## SrCa2N2 [P-3m1]
r²SCAN results
harmonic average of the effective mass of holes over crystal directions: 1.476 m_0

## CaCdV2O7 [C2]
GGA-PBEsol results
v_t (polycrystal): 2.703 km s⁻¹
elastic Debye temperature θ_D: 372.4 K

## RhCu5 [P4/mmm]
GGA-PBEsol results
remark: without LO-TO splitting
top zone-centre optical mode: 261 1/cm

## 4H-zinc sulfide, ε_[11-20] = -1.2%, uniaxial
r²SCAN results
lattice parameter along the a axis: 3.811 angstrom
unit cell dimension c: 12.49 angstrom
mass per unit volume: 4.154 g cm⁻³
mean distance to the closest neighbouring atom: 2.327 angstrom
distance from sulfur to the closest atom in its first coordination shell: 2.327 angstrom
maximum distance from S to its first-shell neighbors: 2.336 angstrom
expt.: unstrained ZnS (4H, P63mc): a = 3.81, c = 12.45 Å; unstrained ZnS (wurtzite, P63mc): density 4 g/cm³

## Ag2CdSiSe4 [I-42m], ε_[001] = -0.5%, uniaxial
SevenNet-l3i5+D3(BJ) (machine-learned potential) results
atomic volume: 25.3 A^3/atom

## AgCd2Ga [R3m]
r²SCAN+SOC results
E_f: 0.03 eV per atom

## NaLi3ZrSe4 [P-43m]
PET-OMat-S+D3(BJ) (machine-learned potential) results
remark: without LO-TO splitting
top zone-centre optical mode: 421 1/cm

## Cd3AsClI2 [Pm]
GGA-PBEsol results
remark: without LO-TO splitting
top zone-centre optical mode: 240 1/cm

## BeMgZn2S4 [P-42m], -1% isotropic strain within the (100) plane
GGA-PBEsol results
static dielectric constant: 8.2

## BaAg2SnS2Te2 [C2]
HSE results
computed electronic band gap: 1.49 eV

## ZnWS4 [C2/c]
rVV10 results
mass per unit volume: 4.682 g cm⁻³
mean distance to the closest neighbouring atom: 2.310 angstrom
lattice parameter along the a axis: 7.555 angstrom
b-axis lattice constant: 16.52 angstrom
unit cell dimension c: 5.636 angstrom
lattice parameter β (conventional cell): 130.4 °

## K4SiGeP4 [I222], ε_[001] = +2%, uniaxial
MGGAC results
computed smallest direct gap: 2.187 eV

## La3ScSe4O4 [C2]
r²SCAN results
remark: doubtful
harmonic average of the effective mass of holes over crystal directions: 0.455 m_0

## calcium nitride [P-3m1], -2.4% isotropic strain within the (10-10) plane
SOGGA results
remark: without LO-TO splitting
top zone-centre optical mode: 420 1/cm

## BiSb3Te4I4 [P3m1]
rVV10 results
elastic tensor component C33: 33.44 GPa
elastic tensor component C44: 13.25 GPa
maximum zone-centre vibrational frequency of the computational cell: 162.3 1/cm
mixing energy relative to BiTeI and SbTeI in the P3m1 structure: -0.297 meV per atom
isotropic Poisson ratio (VRH): 0.276

## Pb3GeTe8 [P422]
r²SCAN results
mass per unit volume: 7.307 g cm⁻³
mean distance to the closest neighbouring atom: 2.976 angstrom
lattice parameter along the a axis: 6.971 angstrom
unit cell dimension c: 8.020 angstrom
mean separation ⟨d⟩ between lead and its 8 closest neighbors: 3.395 angstrom
mean separation ⟨d⟩ between germanium and its 8 closest neighbors: 3.236 angstrom